Compound; Symmetry; expt.; Method; Remark; Result
K2C6Te; P-3m1; -; r2SCAN+rVV10; -; net moment 0.00 μB per atom
Mg2CdF6 (magnesium cadmium fluoride); P-31m; -; r2SCAN; -; "density 4.16 g/cm³; energy above competing phases 27 meV/atom; cohesive energy 4.45 eV/atom"
LaCuH6; R-3m; -; r2SCAN; -; net moment 0.00 μB per atom
BaNb2O4; Pbcm; -; r2SCAN; -; "hole mass in the heaviest direction 0.63 mₑ; holes' distance to the next band at their edge 0.56 eV; electrons' least distance to the next band, among the states near their edge 0.00 eV; holes' least distance to the next band, among the states near their edge 0.37 eV; distance from the electrons' edge to the other spin's 0.00 eV; distance from the holes' edge to the other spin's 0.00 eV"
TiGe; Pnma; TiGe (orthorhombic, Pmm2): density = 5.86 g/cm³; r2SCAN; -; "density 6.28 g/cm³; cohesive energy 4.91 eV/atom; states at Fermi level 0.217 per eV per atom"
HCl; P6_3/m; -; PBE+D3; -; net moment 0.00 μB per atom
cristobalite-type PON; I2_12_12_1; -; HSE06; without LO-TO splitting; top optical phonon 1315 cm⁻¹
Ag2PdCl6; R-3; -; LDA; -; calculated band gap 0.65 eV